DFT results

At the MACE-MPA-0 (machine-learned potential) level, InPtTi₆ [Pm3̄] shows a longitudinal wave speed c_L in a polycrystal of 5.401 km/s, a speed of sound (shear waves, polycrystal) of 2.687 km/s and a Debye temperature derived from elastic moduli of 351.1 K. At the PET-OMat-S+D3(BJ) (machine-learned potential) level, CdBaNaSb [F4̄3m] shows a longitudinal wave speed c_L in a polycrystal of 2.810 km/s, a speed of sound (shear waves, polycrystal) of 1.452 km/s and a Debye temperature derived from elastic moduli of 152.8 K. According to SevenNet-0 (machine-learned potential), PbFeRuZr [F4̄3m] has a longitudinal wave speed c_L in a polycrystal of 4.016 km/s, a speed of sound (shear waves, polycrystal) of 1.239 km/s and a Debye temperature derived from elastic moduli of 163.4 K. At the DFT-PBEsol level, GaCoPt [C2/m] shows a longitudinal wave speed c_L in a polycrystal of 4.673 km/s, a speed of sound (shear waves, polycrystal) of 2.258 km/s and a Debye temperature derived from elastic moduli of 320.7 K. At the MACE-MPA-0 (machine-learned potential) level, Cd₃V [Pm3̄m] (lattice parameters set to NbCd₃ values) shows a longitudinal wave speed c_L in a polycrystal of 3.507 km/s, a speed of sound (shear waves, polycrystal) of 1.757 km/s and a Debye temperature derived from elastic moduli of 217.8 K. According to SevenNet-l3i5 (machine-learned potential), Ta₄Li₃CsO₁₂ [Im3̄] has a longitudinal wave speed c_L in a polycrystal of 5.696 km/s, a speed of sound (shear waves, polycrystal) of 3.596 km/s and a Debye temperature derived from elastic moduli of 516.5 K. According to MACE-MPA-0 (machine-learned potential), Sn₄LaCa [F4̄3m] has a longitudinal wave speed c_L in a polycrystal of 2.928 km/s, a speed of sound (shear waves, polycrystal) of 0.963 km/s and a Debye temperature derived from elastic moduli of 105.8 K. At the PET-OMat-S (machine-learned potential) level, TiCuSrH₆ [F4̄3m] shows a longitudinal wave speed c_L in a polycrystal of 5.108 km/s, a speed of sound (shear waves, polycrystal) of 2.616 km/s and a Debye temperature derived from elastic moduli of 383.9 K. According to MACE-MPA-0 (machine-learned potential), Cu₄CoTi [F4̄3m] has a longitudinal wave speed c_L in a polycrystal of 5.206 km/s, a speed of sound (shear waves, polycrystal) of 2.517 km/s and a Debye temperature derived from elastic moduli of 362.7 K. According to DFT-r2SCAN, β-FeB [Pnma] has a longitudinal wave speed c_L in a polycrystal of 8.051 km/s, a speed of sound (shear waves, polycrystal) of 4.843 km/s and a Debye temperature derived from elastic moduli of 792.5 K. According to DFT-r2SCAN, CoNi2Hg [P4/mmm] (on the lattice of CoNi2Zn) has a longitudinal wave speed c_L in a polycrystal of 5.996 km/s, a speed of sound (shear waves, polycrystal) of 2.789 km/s and a Debye temperature derived from elastic moduli of 418.8 K. According to SevenNet-l3i5 (machine-learned potential), SnNi₃ [Pm3̄m] (lattice parameters set to Ni₃Fe values) has a longitudinal wave speed c_L in a polycrystal of 6.742 km/s, a speed of sound (shear waves, polycrystal) of 3.004 km/s and a Debye temperature derived from elastic moduli of 452.8 K. According to PET-OMat-S (machine-learned potential), FeBe₄Ge [F4̄3m] has a longitudinal wave speed c_L in a polycrystal of 7.869 km/s, a speed of sound (shear waves, polycrystal) of 4.933 km/s and a Debye temperature derived from elastic moduli of 778.9 K. According to DFT-r2SCAN, NbVO4 [Pmn21] has a longitudinal wave speed c_L in a polycrystal of 5.972 km/s, a speed of sound (shear waves, polycrystal) of 3.344 km/s and a Debye temperature derived from elastic moduli of 482.0 K. At the SevenNet-0 (machine-learned potential) level, Ag₃V [Pm3̄m] shows a longitudinal wave speed c_L in a polycrystal of 4.046 km/s, a speed of sound (shear waves, polycrystal) of 1.827 km/s and a Debye temperature derived from elastic moduli of 237.5 K. According to PET-OMAD-S (machine-learned potential), CuV₇ [Im3̄m] has a longitudinal wave speed c_L in a polycrystal of 5.714 km/s, a speed of sound (shear waves, polycrystal) of 2.427 km/s and a Debye temperature derived from elastic moduli of 350.0 K.